| Formula | Space group | Functional | Electron mass (along b) [m_e] | Electron mass (at 2° from c) [m_e] | Electron mass (at 2° from the normal to the bc plane) [m_e] |
|---|---|---|---|---|---|
| Ag2InGaTe2Se2 | C2 | r²SCAN+rVV10 | 0.085 | 0.085 | 0.10 |